First-principles data

With r²SCAN+U, we obtain for Ba2VO(PO4)2 in C2/c a rigidity modulus of 31 GPa and a Young's modulus of elasticity of 79 GPa.